1. Fe1 S6 Ta3 [P6322, No. 182]: Meep, on r2SCAN+rVV10 wire-grid polarizer extinction ratio at 365 nm 24.2 dB, pass-axis transmittance of the wire grid at 365 nm 68 %